Calculated properties

rhombohedral Al2GaScO6 (#146) by PBE -> theoretical E_gap 4.77 eV
trigonal ordered Mg0.25Cd0.5Zn0.25S (#156) by PBEsol -> ΔHf -0.86 eV per atom
trigonal ordered In0.25Ga0.5Sc0.25N (#156), uniaxial [0001] strain of +1% by PBEsol -> frequency of the lowest Γ-point optical mode (negative values denote imaginary frequencies) 75.89 1/cm
Ti3VO8 (C222), -3% uniaxial strain along [100], other dimensions held by PBEsol (remark: doubtful) -> density of states within about 0.4 eV of the Fermi energy 0.277 states/eV per atom, spin polarization P close to the Fermi level 84.70 %
tetragonal RbKSeBr6 (#129) by PBE -> mean atomic volume 34.7 Å^3/atom
manganese(II) iodide (MnI2), 2D form, lattice fixed to that of MgI2 by r²SCAN -> total magnetic moment per atom 1.67 μ_B/atom
tetragonal Ag3Co3Fe2 (#99), uniaxial [100] strain of -1.2% by PBE (remark: doubtful) -> spin polarization P close to the Fermi level -52.56 %
CsAsF6 (R-3) by PET-OMAD-S (machine-learned potential) -> mean atomic volume 17.8 Å^3/atom
Ca3Ni2Zn2Si4 (P-3m1) by PBE -> largest on-site spin moment 0.000 μB
cubic SnPbSr2O6 (#225) by LDA -> ΔHf -2.29 eV per atom
rhombohedral ordered Ta0.5Nb0.5W2.5Mo0.5 (#160) by LDA (remark: doubtful) -> density of states within about 0.2 eV of the Fermi energy 0.380 states/eV per atom
tungsten disulfide (WS2), 2D form, biaxial in-plane strain ε = +0.75% by LDA -> E_vac − E_VBM 5.97 eV